SmNiSb2 [P4/nmm], (001) surface
functional: learned potential, on a structure that it relaxed and DFT didn't
MLIP adsorption energy of C (MLIP-relaxed structure, no DFT relaxation): 3.71 eV
MLIP adsorption energy of CH3 at the MLIP-relaxed geometry, without DFT relaxation: 0.66 eV
machine-learning force field (MLFF) ΔE_ads(C) − ΔE_ads(CH3) after MLFF relaxation with no DFT refinement: 3.04 eV